{"compound": "Mg₂PtAg", "space_group": "P4/mmm", "method": "PBEsol", "remark": "doubtful", "DOS near E_F (about ±0.2 eV) [states/eV per atom]": 0.317}